Calculated properties

[DFT-r2SCAN] Na2AuBi (Cmcm): bulk modulus = 26 GPa